Calculated properties

* PdTa₂S₃Se₃, nanosheet, uniaxial strain of +2.4% in the sheet plane, transverse to the shortest primitive vector: DFT (PBE) lattice constant a 3.321 Å, lattice parameter b 19.14 Å, average nearest-neighbor distance ⟨d_NN⟩ 2.471 Å, distance between the outermost atomic planes 3.720 Å, distance from selenium to the closest atom in its first coordination shell 2.489 Å, maximum first-shell bond length around selenium 3.371 Å
* CdZnSSe (P3m1), -0.75% biaxial strain in the (0001) plane: DFT (LDA) atomic volume 22.3 Å³/atom
* ScCu₂InO₄ (P3̄m1), -2% uniaxial deformation along [11̄00]: MACE-MPA-0+D3(BJ) (machine-learned potential) atomic volume 13.3 Å³/atom
* In2SbBr, sheet: DFT (PBEsol) CBM effective mass 0.44 mₑ
* ordered Hf₀.₂₅Ti₀.₇₅O₂ (P2): DFT (r2SCAN) lattice constant a 4.640 Å, lattice parameter b 5.566 Å, unit-cell edge length c 4.981 Å, density 5.810 g/cm³, average nearest-neighbor distance ⟨d_NN⟩ 1.901 Å, conventional unit-cell parameter β 90.86 °
* EuMnCoAs₂ (I4̄m2), -2.4% uniaxial deformation along [110]: DFT (PBEsol) lattice constant a 3.880 Å, unit-cell edge length c 10.77 Å, density 8.515 g/cm³, average nearest-neighbor distance ⟨d_NN⟩ 2.448 Å, distance from europium to the closest atom in its first coordination shell 3.090 Å, maximum first-shell bond length around europium 3.319 Å
* Ag₄AsF (R3̄m), at 10 GPa: DFT (PBEsol) atomic volume 15.3 Å³/atom
* MnFe₃ (C2/m), uniaxially strained by +4.5% along [001], zero transverse strain: DFT (PBE) D(E) averaged from about 0.4 eV below to about 0.4 eV above E_F 1.220 states/eV per atom, maximum spin magnetic moment on a single atom 2.073 μ_B, uniaxial stress σ (positive in tension) 17.71 GPa